DFT results

r2SCAN+rVV10 predicts that Bi$_4$Pd$_3$Sr$_2$ [I4/mmm] has a states at the Fermi level per eV per atom of its element (Sr 4d) of 0.33, a states at the Fermi level per eV per atom of its element (Pd 4d) of 0.25, a states at the Fermi level per eV per atom of its element (Bi 6s) of 0.029 and a states at the Fermi level per eV per atom of its element (Bi 6p) of 0.46.

r²SCAN predicts that Hf6FeIn2 [P-62m] has a states at the Fermi level per eV per atom of its element (Hf 5d) of 0.97, a states at the Fermi level per eV per atom of its element (Fe 3d) of 0.55, a states at the Fermi level per eV per atom of its element (In 5s) of 0.018 and a states at the Fermi level per eV per atom of its element (In 5p) of 0.22.

r²SCAN gives V$_5$ZrP$_3$ [P2$_1$/m] a states at the Fermi level per eV per atom of its element (Zr 4d) of 0.47, a states at the Fermi level per eV per atom of its element (V 3d) of 0.58 and a states at the Fermi level per eV per atom of its element (P 3p) of 0.065.

r²SCAN predicts that Ba3Zn2In2Ge4 [P-3m1] has a states at the Fermi level per eV per atom of its element (Ba 5d) of 0.13, a states at the Fermi level per eV per atom of its element (Zn 3d) of 0.002, a states at the Fermi level per eV per atom of its element (In 5s) of 0.024, a states at the Fermi level per eV per atom of its element (In 5p) of 0.013, a states at the Fermi level per eV per atom of its element (Ge 4s) of 0.004 and a states at the Fermi level per eV per atom of its element (Ge 4p) of 0.058.

r²SCAN predicts that Al$_3$Cu$_2$Ni [Cmmm] has a states at the Fermi level per eV per atom of its element (Ni 3d) of 0.17, a states at the Fermi level per eV per atom of its element (Cu 3d) of 0.038 and a states at the Fermi level per eV per atom of its element (Al 3p) of 0.16.

r²SCAN predicts that SnGa$_4$Au$_3$Ca$_2$ [P$\bar{4}$m2] has a states at the Fermi level per eV per atom of its element (Ca 3d) of 0.31, a states at the Fermi level per eV per atom of its element (Au 5d) of 0.088, a states at the Fermi level per eV per atom of its element (Ga 4s) of 0.048, a states at the Fermi level per eV per atom of its element (Ga 4p) of 0.41, a states at the Fermi level per eV per atom of its element (Sn 5s) of 0.053 and a states at the Fermi level per eV per atom of its element (Sn 5p) of 0.23.

r²SCAN predicts that IrRhRuNb [Pmmm] has a states at the Fermi level per eV per atom of its element (Nb 4d) of 0.32, a states at the Fermi level per eV per atom of its element (Ru 4d) of 1.05, a states at the Fermi level per eV per atom of its element (Rh 4d) of 0.52 and a states at the Fermi level per eV per atom of its element (Ir 5d) of 0.53.

r²SCAN gives Nb$_2$HfC$_2$ [Immm] a states at the Fermi level per eV per atom of its element (Hf 5d) of 0.24, a states at the Fermi level per eV per atom of its element (Nb 4d) of 0.47 and a states at the Fermi level per eV per atom of its element (C 2p) of 0.067.

r²SCAN gives FeRhPt2 [P4/mmm] a states at the Fermi level per eV per atom of its element (Fe 3d) of 0.31, a states at the Fermi level per eV per atom of its element (Rh 4d) of 0.87 and a states at the Fermi level per eV per atom of its element (Pt 5d) of 0.55.

r²SCAN predicts that Ni$_2$MgP [Cmcm] has a states at the Fermi level per eV per atom of its element (Ni 3d) of 0.56 and a states at the Fermi level per eV per atom of its element (P 3p) of 0.45.

r²SCAN gives NiFeAs$_6$ [C2/m] a states at the Fermi level per eV per atom of its element (Fe 3d) of 0.018, a states at the Fermi level per eV per atom of its element (Ni 3d) of 0.026, a states at the Fermi level per eV per atom of its element (As 4s) of 0.002 and a states at the Fermi level per eV per atom of its element (As 4p) of 0.006.

r²SCAN gives Ni$_6$Mg$_6$La [Immm] a states at the Fermi level per eV per atom of its element (La 5d) of 0.68, a states at the Fermi level per eV per atom of its element (La 4f) of 0.070 and a states at the Fermi level per eV per atom of its element (Ni 3d) of 0.48.

r²SCAN predicts that Sc4W2Ge3C3 [C2/c] has a states at the Fermi level per eV per atom of its element (Sc 3d) of 0.31, a states at the Fermi level per eV per atom of its element (W 5d) of 0.59, a states at the Fermi level per eV per atom of its element (Ge 4s) of 0.019, a states at the Fermi level per eV per atom of its element (Ge 4p) of 0.20 and a states at the Fermi level per eV per atom of its element (C 2p) of 0.066.

r²SCAN predicts that Rh$_5$La [Imma] has a states at the Fermi level per eV per atom of its element (La 5d) of 0.27, a states at the Fermi level per eV per atom of its element (La 4f) of 0.077 and a states at the Fermi level per eV per atom of its element (Rh 4d) of 1.22.

r²SCAN gives Fe2Co [I4/mmm] a states at the Fermi level per eV per atom of its element (Fe 3d) of 0.27 and a states at the Fermi level per eV per atom of its element (Co 3d) of 0.11.

r²SCAN predicts that MnW$_3$ [Pm$\bar{3}$n] has a states at the Fermi level per eV per atom of its element (W 5d) of 0.59 and a states at the Fermi level per eV per atom of its element (Mn 3d) of 0.75.